Simulation summary

Task: estimate the r2SCAN+rVV10 with independent particles and HSE06's gap, at 589 nm result for K2AgRhCl6 [P-3m1].
Answer: double refraction at 589 nm (if that is longer than the direct-gap wavelength) 0.032 and real part of the refractive index at 589 nm (provided the direct gap exceeds the photon energy) 1.90